Simulation summary

PBEsol gives Mn substituting for Ir at the Σ5 (310)[001] symmetric tilt grain boundary in CsCl-type IrAl (one solute atom per 0.85 nm²) (remark: not checked against measurements) a segregation energy from a substitutional site in bulk IrAl (negative if bound) (most stable site) of 0.53 eV.